Simulation summary

crystal & system & method & remark & result \\
\hline
gaseous GaMe2(GeH3) & name: (germyl)dimethylgallium & CCSD(T)//ωB97X-D3(BJ) & not checked against measurements & vertical ionization energy 9.14 eV; adiabatic ionization energy 8.22 eV; adiabatic electron affinity 0.47 eV; anion vertical detachment energy 1.25 eV \\
cyclo[C(CHC)CCCHCHCH](ads) → CCHCHCHC(C)CHC(ads) on Ru(10$\bar{1}$1) & - & optB88-vdW//rev-vdW-DF2 & not checked against measurements & reaction energy (each species adsorbed separately) -0.25 eV \\